DFT results

Within r2SCAN meta-GGA, iodine interstitial migration in Si2Ti (Fddd, no. 70) (lowest-energy state I on the Si sublattice with that Si kicked out, a < b < c, top saddle of the (010)-plane path, I neighbours: 4 Ti, 6 Si, Si relaxed off ideal sites) is found to have a shortest I-Ti distance of 2.50 Å, a shortest I-Si distance of 2.59 Å and a distance of I from the nearest ideal Si site (a vacated one) of 1.25 Å.